When single Pb atom on free-standing monolayer 1H-MoSe2 with a single Mo vacancy is calculated with r2SCAN+rVV10 (remark: not checked against measurements; leaving the opening costs more), the energy barrier for passing through the monolayer from its lowest-energy site is 1.41 eV. When one Hf atom on free-standing monolayer GaSe with one Se vacancy in the upper face is calculated with RPBE on r2SCAN+rVV10 geometries (remark: not checked against measurements; the highest hop lies on one face, not in the crossing; assumes that the spin changes freely; leaving the opening costs more; a lower state that displaces an atom of the sheet isn't counted), the energy barrier for passing through the monolayer from its lowest-energy site is 2.17 eV. We ran r2SCAN+rVV10 on single V atom on free-standing monolayer 1H-MoTe2 with a single Mo vacancy (remark: not checked against measurements; leaving the opening costs more) and found that its energy barrier for passing through the monolayer from its lowest-energy site is 6.06 eV. When one hafnium atom on free-standing monolayer 1H-MoSe2 with a vacancy of one molybdenum and all its six selenium neighbours is calculated with RPBE on r2SCAN+rVV10 geometries (remark: not checked against measurements; the empty opening is metastable; leaving the opening costs more), the energy barrier for passing through the monolayer from its lowest-energy site is 0.44 eV. We ran HSE06+rVV10 on r2SCAN+rVV10 geometries on Zr single atom on pristine InSe monolayer, free-standing (remark: not checked against measurements; may not be converged; the highest hop lies on one face, not in the crossing; a lower state that displaces an atom of the sheet isn't counted) and found that its energy barrier for passing through the monolayer from its lowest-energy site is 1.93 eV. We ran HSE06-D3(BJ) on r2SCAN+rVV10 geometries on one S atom on free-standing monolayer h-BN with a four-atom hole (one N and its three neighbours) (remark: r2SCAN+rVV10 missed the one such barrier measured; bonds of the sheet break open; the top is no saddle, but the path's highest minimum; only between two bound sites, not for getting free; leaving the opening costs more; partly strain, at r2SCAN+rVV10's lattice constant; this method shows no barrier at that structure) and found that its permeation barrier from the most stable adsorption site is -0.06 eV. We ran rev-vdW-DF2 on r2SCAN+rVV10 geometries on single Y atom on free-standing monolayer 1H-MoTe2 with a single Mo vacancy (remark: not checked against measurements; leaving the opening costs more) and found that its energy barrier for passing through the monolayer from its lowest-energy site is 4.53 eV. When one Mn atom on free-standing monolayer 1H-MoSe2 with two neighbouring empty Se columns is calculated with RPBE on r2SCAN+rVV10 geometries (remark: not checked against measurements; the path didn't fully converge; assumes that the spin changes freely; leaving the opening costs more), the energy barrier for passing through the monolayer from its lowest-energy site is 0.55 eV.